DFT results

Q: What does RPBE//rev-vdW-DF2 give for Mo(CH<sub>2</sub>CCH<sub>2</sub>) on Mo(321) (remark: the same calculation in rev-vdW-DF2 missed its lab check)?
A: The E<sub>f</sub> [reference phases: Mo(s), CH<sub>4</sub>(g), H<sub>2</sub>(g)] is 3.33 eV.